Calculated properties

r²SCAN+rVV10 gives a surface In atom (bonded to 4 O, and to Cl of the adsorbate; 0.9 Å below the adsorbate-free surface's top heavy atom) beside reacted TaCl5 (split into Cl4Ta (on In and O) and Cl (on In)) on bixbyite In2O3 exposing an adsorbate-free (111) plane (areal coverage of 0.56 per square nanometer) (remark: other products may be lower) a shortest bond length In-O of 2.06 Å, a longest bond length In-O of 2.16 Å and a bond length In-Cl (to the adsorbate) of 2.52 Å.